First-principles data

formula & symmetry & case & method & remark & E$_{surf}$ [J/m2] \\
\hline
Ca$_{3}$Pm$_{3}$Tl$_{2}$ON & R3m, rhombohedral & (0001) surface & r²SCAN+rVV10 & - & 1.2 \\
Sr$_{2}$BeSi$_{2}$O$_{7}$ & P$\bar{4}$2$_{1}$m, tetragonal & (201) surface & DFT (r2SCAN) & - & 1.0 \\
intermetallic MoAl$_{12}$ & Im$\bar{3}$, cubic & (110) surface & DFT (r2SCAN) & - & 1.2 \\
alpha-PbO2-type GeO2 & Pbcn & (021) surface & DFT (r2SCAN) & - & 1.3 \\
HgSe & Pnma & (021) surface & r²SCAN+rVV10 & - & 0.3 \\
CaTi$_{4}$O$_{9}$ (calcium titanium oxide) & P4/n, tetragonal & (001) surface & DFT (r2SCAN) & - & 0.4 \\
MnFeB (manganese iron boride) & Cmcm, orthorhombic & (131) surface & DFT (r2SCAN) & - & 2.4 \\
Sn4TeS3 & Pm-3m & (110) surface & r²SCAN+rVV10 & perhaps lowered by a distortion & 0.2 \\